Calculated properties

compound	space group	method	result
Hf2NbCo2	Immm	DFT-r2SCAN	hafnium 5d density of states at the Fermi energy per eV per hafnium atom 0.73; niobium 4d density of states at the Fermi energy per eV per niobium atom 0.73; cobalt 3d density of states at the Fermi energy per eV per cobalt atom 0.57
Np2CeNa3Te6	C2/m	r²SCAN+rVV10	magnetic moment per atom 0.75 Bohr magnetons per atom
Mg2Sr3	P4/mbm	DFT-r2SCAN	heat of formation -0.01 eV atom⁻¹
Ni6CuZn2	C2/m	DFT-r2SCAN	abs(CQ) for Zn 2.30 MHz; highest Zn NQR frequency 0.689 MHz
Tl4FrCl5	Immm	r²SCAN+rVV10 shifted to the HSE06 gap	refractive index na at 589 nm 2.05; n (E ∥ b, λ = 589 nm) 2.03; refractive index n in the crystallographic c direction at λ = 589 nm 2.04
Au10Pd2Ba	Fmmm	DFT-r2SCAN	minimum Pd–Au interatomic distance 2.74 angstrom; nearest-neighbour Au–Au distance 2.77 angstrom; minimum Ba–Au interatomic distance 3.27 angstrom
HfNa2Ge2O7	P-1	DFT-r2SCAN	electric field gradient Vzz at Hf -7.67 ×10²¹ V/m²; asymmetry parameter of the electric field gradient at Hf 0.79; abs(CQ) for Hf 625 MHz; highest Hf NQR frequency 125 MHz
Ca4Mn3O3(BO3)3(CO3)	P63	r²SCAN+U	average electron effective mass 3.90 m0
In5Zr	Cm	DFT-r2SCAN	average Bader charge of Zr 1.00 e; average Bader charge of In -0.20 e
InAuHf4	P4/mmm	DFT-r2SCAN	bulk modulus B0 117 GPa
MgTl2Cs3Br9	P-3m1	r²SCAN+rVV10	optical absorption per unit volume of a small spherical particle in water between 400 and 700 nm 7.0 μm²/μm³; optical absorption per unit volume of a small spherical particle in water between 700 and 1350 nm 7.4 μm²/μm³
Tl4Y3Li	R-3m	DFT-r2SCAN	ρλ along the worst axis 20.8 ×10⁻¹⁶ Ω m²
Os2AgF12	P-1	r²SCAN+rVV10	Ag 4d orbital occupancy per atom 9.6; silver 4d band centre (filled states only, Fermi level at zero) -1.84 eV; Os 5d orbital occupancy per atom 4.9; osmium 5d band centre (filled states only, Fermi level at zero) -4.93 eV; F 2p orbital occupancy per atom 5.5; fluorine 2p band centre (filled states only, Fermi level at zero) -4.43 eV
MnYGe	Pnma	DFT-r2SCAN	average Bader volume per Y atom 16.3 Å^3; average Bader volume per Mn atom 16.9 Å^3; average Bader volume per Ge atom 26.8 Å^3
Nb2Ti4Ge3N3	C2/c	DFT-r2SCAN	mean atomic volume 13.3 Å³ per atom
Zr5CuS10	P1	DFT-r2SCAN	ρλ along the worst axis 142 ×10⁻¹⁶ Ω m²
Rh2Ca3As3	Cmcm	DFT-r2SCAN	plasma frequency 3.03 eV; √⟨v_F²⟩ 3.88 ×10⁵ m/s; λ × ρ0 23.3 ×10⁻¹⁶ Ω m²; min. plasma freq. 2.08 eV; maximum plasma frequency 4.30 eV; product of bulk resistivity and mean free path (ρ0λ) along the optimal axis 13.5 ×10⁻¹⁶ Ω m²
Pt9CrTa2	P4/mmm	DFT-r2SCAN	tantalum 5d density of states at the Fermi energy per eV per tantalum atom 0.15; chromium 3d density of states at the Fermi energy per eV per chromium atom 0.71; platinum 5d density of states at the Fermi energy per eV per platinum atom 0.19
VTlCs2Se4	I-42m	r²SCAN+rVV10	heat of formation -1.06 eV atom⁻¹
Mn5As	Cmmm	DFT-r2SCAN	real part of the dielectric function at 633 nm 1.2; imaginary part of the dielectric constant at a wavelength of 633 nm 19
cubic double perovskite TaGaSr2O6	-	DFT-r2SCAN	convex hull distance ΔE_hull 0.0 meV/atom; energy of cohesion 6.19 eV atom⁻¹; mass density 7.05 g/cm3; energy of formation including the spin-orbit interaction -3.047 eV atom⁻¹
Cu6TlO8Br	Fm-3m	DFT-r2SCAN	magnetic moment per atom 0.12 Bohr magnetons per atom
CoCsC4O4	I-4	DFT-r2SCAN	in-plane electron effective mass m*ab 2.3 m0; conduction-band effective mass along c 2.4 m0
V2TiP	Cmcm	DFT-r2SCAN	heat of formation -0.84 eV atom⁻¹
V3MgCu4KO13	P21/m	DFT-r2SCAN	me* (DOS) 13 m0; Nc at room temperature 1.2e+21 per cm³; E(next same-spin CB) − E(lowest CB) 0.00 eV; hole effective mass 17 m0; density-of-states mass md* for holes 9.0 m0; effective DOS Nv (T = 300 K) 6.8e+20 per cm³
Bi2SnIn2Ba	Pmc21	r²SCAN+rVV10	Ba 5p orbital occupancy per atom 6.0; barium 5p band centre (filled states only, Fermi level at zero) -14.35 eV; In 5s orbital occupancy per atom 1.6; indium 5s band centre (filled states only, Fermi level at zero) -4.67 eV; In 5p orbital occupancy per atom 1.6; Sn 5s orbital occupancy per atom 1.7
TlNa2K3Cl6	C2/m	r²SCAN+rVV10 shifted to the HSE06 gap	refractive index at 589 nm for light polarized at 32° to a 1.69; n (E ∥ b, λ = 589 nm) 1.70; refractive index at 45° from [001] at a wavelength of 589 nm 1.71
arsenopyrite-type FeAsSe	-	r²SCAN shifted to the HSE06 gap	calculated onset energy in excess of the band gap Eg 0.18 eV; direct-transition absorption onset at α = 10 × 10⁴ cm⁻¹ 1.50 eV; 589 nm absorption coefficient due to k-conserving transitions 23 per μm; ideal solar cell efficiency η (thickness L = 0.5 μm, direct absorption) 27.5 %
AuNb	P4/mmm	DFT-r2SCAN	imaginary part of the interband dielectric function at 0.5 eV 58; imaginary part of the interband dielectric function at 0.75 eV 39; imaginary part of the interband dielectric function at 1 eV 31; imaginary part of the interband dielectric function at 1.25 eV 25; imaginary part of the interband dielectric function at 1.5 eV 22; imaginary part of the interband dielectric function at 2 eV 17
GaAg5Pd6	Immm	DFT-r2SCAN	minimum Pd–Ga interatomic distance 2.55 angstrom; minimum Pd–Ag interatomic distance 2.70 angstrom
Np2AgRb3S6	C2/m	DFT-HSE06	calculated band gap Eg 2.11 eV
Heusler SnTiPd2	Fm-3m	DFT-r2SCAN	density of states at the Fermi energy including spin-orbit interaction 0.57 per eV per atom